Computed values

Calculations on Lu2Pt2Al (space group Immm) (constrained to the Lu2Ni2Al lattice) with SevenNet-l3i5 (machine-learned potential) (remark: without LO-TO splitting) yield a highest optical phonon frequency at Γ of 378 cm-1.

Calculations on Ti2Ni (space group I4/mcm) (on the lattice of Hf2Ni) with SCAN+rVV10 yield a calculated E_gap of 0.00 eV.

With HSE, we obtain for chalcopyrite AgInS2 (space group I-42d) (uniaxial strain ε = +1% along [100]) a calculated E_gap of 1.51 eV. Experiment gives unstrained AgInS2 (chalcopyrite, I-42d) a band gap of 1.9 eV (direct, at unspecified low temperature, electroreflectance).

Calculations on CsLi2Sb (space group Fm-3m) with HSE (remark: doubtful: the cell is unstable against strain in DFT) yield a c11 of 60.14 GPa, a c12 of 4.14 GPa and a c44 of -16.46 GPa.

With HSE06+BSE, we obtain for PbFCl-type SrFI an index of refraction n at a wavelength of 589 nm accounting for electron-hole attraction of 2.008.

Calculations on Heusler TiCo2Al (space group Fm-3m) with EAM (force field) yield a softest optical mode frequency at q = 0 (negative if unstable) of 171.8 cm-1.

With BLYP, we obtain for MnFeNiGa (space group F-43m) an E_f of -0.10 eV per atom.

With HSE, we obtain for Nb5In (space group P4/mmm) ((001) plane strained biaxially by +3.6%) (remark: without LO-TO splitting) a highest optical phonon frequency at Γ of 227 cm-1.

Calculations on AlGaN2 (space group R3m) (+0.8% biaxial strain in the (0001) plane) with GGA-PBEsol yield a calculated E_gap of 2.46 eV.

With GGA-PBEsol, we obtain for Nb3Cu2 (space group I4/mmm) (on the lattice of V3Cu2) a resistivity ρ at 300 K of 14.3 μΩ·cm.

With PET-OMAD-S (machine-learned potential), we obtain for Cu3In2RhO6 (space group C2/m) a speed of sound (shear waves, polycrystal) of 2.364 km s⁻¹ and a Debye temperature (elastic) of 338.5 K.

With r²SCAN, we obtain for SrMg2P2O8 (space group P-3) an E_f of -2.93 eV per atom.

With GGA-PBEsol, we obtain for Co5Ga (space group Cmmm) a crystal density of 9.340 g/cm³, an average nearest-neighbour interatomic distance of 2.425 Å, an a-axis length of 3.522 Å, a lattice parameter b of 10.51 Å, a c of 3.502 Å and a mean radius of the first coordination shell around the cobalt site of 2.598 Å.

Calculations on LaPbSbO6 (space group P312) (+2% biaxial strain in the (11-20) plane, other dimensions held) with r²SCAN (remark: without LO-TO splitting) yield a highest optical phonon frequency at Γ of 631 cm-1.

Calculations on ZnPb4Se2Te3 (space group I-4m2) with MACE-MPA-0 (machine-learned potential) (remark: without LO-TO splitting) yield a highest optical phonon frequency at Γ of 140 cm-1.

With DFT-LDA, we obtain for Hf2Zr3MoN6 (space group P-62m) a DOS near E_F (about ±0.4 eV) of 0.362 states/eV per atom.

Calculations on VTi2SiC4 (space group P3m1) (uniaxial strain ε = -1% along [11-20]) with PET-OMat-S (machine-learned potential) yield an energy relative to the unstrained structure of 0.772 meV atom⁻¹ and a uniaxial tensile stress (negative in compression) of -2.088 GPa.

Calculations on Ba3Bi2 (space group P-3m1) with DD-RSH-CAM yield a calculated E_gap of 0.69 eV.

With SOGGA, we obtain for ScHfAu4 (space group P4/mmm) a DOS near E_F (about ±0.2 eV) of 0.264 states/eV per atom.

With SevenNet-0 (machine-learned potential), we obtain for ScInN2 (space group P4/nmm) ((001) plane strained biaxially by +0.75%) a V/N of 12.3 A^3/atom.

With GGA-PBEsol, we obtain for ottemannite (Sn2S3) (space group Pnma) (+1.5% uniaxial strain along [010], other dimensions held) an energy relative to the unstrained structure of 1.459 meV atom⁻¹ and a uniaxial tensile stress (negative in compression) of 1.332 GPa.

With HSE, we obtain for YScB4 (space group P6/mmm) a V/N of 11.0 A^3/atom.

With GGA-PBEsol, we obtain for Ca2CuInS4 (space group I-42m) (remark: doubtful) a static k value of 9.0.

With DSH, we obtain for Mg4SSe3 (space group Pm-3m) (uniaxial strain ε = -1.6% along [110]) a calculated minimum direct energy gap of 3.020 eV.